At the r²SCAN+rVV10 level, SiP (R3m) shows an electron density of states mass of 1.2 m_e, an effective density of conduction states at 300 K of 3.5e+19 per cm³, a distance to the next conduction band of 0.75 eV, a hole mass of 0.43 m_e, a hole density of states mass of 1.0 m_e and an effective density of valence states at 300 K of 2.6e+19 per cm³.
According to r2SCAN, monoclinic Mg2Pd3O8 (C2/m, monoclinic) has an electron density of states mass of 3.5 m_e, an effective density of conduction states at 300 K of 1.6e+20 per cm³, a distance to the next conduction band of 0.21 eV, a hole mass of 3.0 m_e, a hole density of states mass of 3.1 m_e and an effective density of valence states at 300 K of 1.4e+20 per cm³.
According to r²SCAN+rVV10, CsK2TlBr6 (R3) has an electron density of states mass of 1.4 m_e, an effective density of conduction states at 300 K of 4.1e+19 per cm³, a distance to the next conduction band of 3.38 eV, a hole mass of 15 m_e, a hole density of states mass of 22 m_e and an effective density of valence states at 300 K of 2.6e+21 per cm³.
At the r²SCAN+rVV10 level, C14H12Br2O6Zn (C2/c) shows an electron density of states mass of 6.2 m_e, an effective density of conduction states at 300 K of 3.8e+20 per cm³, a distance to the next conduction band of 0.00 eV, a hole mass of 6.1 m_e, a hole density of states mass of 14 m_e and an effective density of valence states at 300 K of 1.4e+21 per cm³.
At the r²SCAN+rVV10 level, orthorhombic BaAgAuTe2 (Cmme, orthorhombic) shows an electron density of states mass of 0.90 m_e, an effective density of conduction states at 300 K of 2.1e+19 per cm³, a distance to the next conduction band of 0.17 eV, a hole mass of 0.35 m_e, a hole density of states mass of 0.42 m_e and an effective density of valence states at 300 K of 6.9e+18 per cm³.
According to r2SCAN, monoclinic Tl2Ag2MnO6 (C2/m, monoclinic) has an electron density of states mass of 0.49 m_e, an effective density of conduction states at 300 K of 8.5e+18 per cm³, a distance to the next conduction band of its spin of 0.90 eV, a hole mass of 2.0 m_e, a hole density of states mass of 3.1 m_e and an effective density of valence states at 300 K of 1.3e+20 per cm³.
At the r²SCAN+rVV10 level, orthorhombic BaHgSnS4 (Pnn2, orthorhombic) shows an electron density of states mass of 0.41 m_e, an effective density of conduction states at 300 K of 6.6e+18 per cm³, a distance to the next conduction band of 0.17 eV, a hole mass of 1.9 m_e, a hole density of states mass of 2.2 m_e and an effective density of valence states at 300 K of 8.4e+19 per cm³.
According to r²SCAN+rVV10, triclinic C9H14N2O2S (P-1, triclinic) has an electron density of states mass of 3.8 m_e, an effective density of conduction states at 300 K of 1.9e+20 per cm³, a distance to the next conduction band of 0.30 eV, a hole mass of 6.5 m_e, a hole density of states mass of 8.3 m_e and an effective density of valence states at 300 K of 6e+20 per cm³.
At the r2SCAN level, LiAl2PN4 (I-42m) shows an electron density of states mass of 0.40 m_e, an effective density of conduction states at 300 K of 6.5e+18 per cm³, a distance to the next conduction band of 1.63 eV, a hole mass of 1.7 m_e, a hole density of states mass of 4.6 m_e and an effective density of valence states at 300 K of 2.5e+20 per cm³.
At the r²SCAN+rVV10 level, tetragonal CsInPo2 (I4/mcm, tetragonal) shows an electron density of states mass of 0.49 m_e, an effective density of conduction states at 300 K of 8.6e+18 per cm³, a distance to the next conduction band of 1.08 eV, a hole mass of 0.86 m_e, a hole density of states mass of 1.7 m_e and an effective density of valence states at 300 K of 5.4e+19 per cm³.
According to r²SCAN+U, monoclinic MnBO3 (C2/c, monoclinic) has an electron density of states mass of 1.0 m_e, an effective density of conduction states at 300 K of 2.6e+19 per cm³, a distance to the next conduction band of its spin of 1.10 eV, a distance to the conduction bottom of the other spin of 2.27 eV, a hole mass of 1.8 m_e and a hole density of states mass of 2.1 m_e.
At the r2SCAN level, monoclinic Na4P4O12·4H2O shows an electron density of states mass of 0.55 m_e, an effective density of conduction states at 300 K of 1e+19 per cm³, a distance to the next conduction band of 0.89 eV, a hole mass of 29 m_e, a hole density of states mass of 13 m_e and an effective density of valence states at 300 K of 1.2e+21 per cm³.